Compound; Symmetry; Case; Method; Remark; Result; observed
orthorhombic Ti₂SiGeO₈; Imm2; (001) plane strained biaxially by -3%; r²SCAN; -; "longest Ge–X distance (X = first-shell neighbor) 1.905 Å; (001) out-of-plane strain 2.206 %"; -
orthorhombic CaGa; Cmcm; at the lattice parameters of CaSi; rSCAN; doubtful; Fermi velocity averaged over the Fermi surface 4.272 10⁵ m/s; -
trigonal ordered WSe₀.₂₅Te₁.₇₅; P3m1; -; HSEsol; -; theoretical band gap 0.99 eV; -
zinc-blende LiCl; -; -; SevenNet-0 (machine-learned potential); -; bulk modulus B 22 GPa; LiCl (rocksalt, Fm-3m): bulk modulus 29.8 GPa (293 K)
wurtzite AlSb; -; Cmc2₁ starting structure; HSEsol; -; theoretical band gap 1.56 eV; AlSb (sphalerite, F-43m): band gap 1.58 eV (300 K, indirect)
orthorhombic Ni₂GaBi; Pmn2₁; -1.5% strain applied along the [001] axis; GGA-PBE; -; "unit-cell edge length a 4.073 Å; unit-cell edge length b 6.280 Å; cell parameter along the c axis 5.094 Å; density 10.10 g cm⁻³; nearest-neighbor distance averaged over all atoms 2.536 Å; min. Bi–1NN distance 2.735 Å"; -
AuBr; -; free-standing 2D crystal, uniaxially strained in-plane by +6%, normal to a shortest lattice vector; HSEsol; -; IP 6.08 eV; -
rhombohedral GaGeInO₄; R3m; -; GGA-PBEsol; -; electron effective mass m* 0.26 m₀; -
tetragonal CuCa₂GaSe₄; I4̄2m; -; GGA-PBE; -; stiffness matrix element C44 -0.05 GPa; -
rhombohedral Hf₅CN₄; R3̄m; -; GGA-PBEsol; doubtful: it includes the strain energy of another functional's geometry; formation energy per atom -1.97 eV/atom; -
Nb3WO8; Cmmm; +0.75% biaxial strain in the (100) plane; GGA-PBEsol; -; "density of states N(E) averaged over approximately EF ± 0.4 eV 0.471 states/eV per atom; total energy per atom referenced to zero strain 2.173 meV atom⁻¹; mean in-plane stress σ∥ (positive = tensile) 4.459 GPa"; -
tetragonal CdTeMoO₆; P4̄2₁m; (001)-plane biaxial strain: +2%, cell clamped out of plane; PET-MAD-S 1.6+D3(BJ) (machine-learned potential); -; lowest optical phonon frequency at Γ (imaginary shown as negative) 40.84 1/cm; -
monoclinic InGa₂AlAs₄; Cm; -; GGA-PBEsol; -; theoretical band gap 0.36 eV; -
Na2AgBi3S6; C2/m; +0.5% biaxial strain in the (001) plane; PET-MAD-S 1.6 (machine-learned potential); -; average volume per atom 23.5 A^3/atom; -
Sr2HfRuO6; I4/m; +1% biaxial strain in the (100) plane; SevenNet-0 (machine-learned potential); -; average volume per atom 13.4 A^3/atom; -
trigonal In₂GaAlN₄; P3m1; -; SevenNet-l3i5 (machine-learned potential); -; bulk modulus B 145 GPa; -